First-principles data

Calculations on AgC<sub>4</sub>N<sub>3</sub> (P-1, triclinic) with r2SCAN+D4 yield an exfoliation energy of 19.3 meV/Å².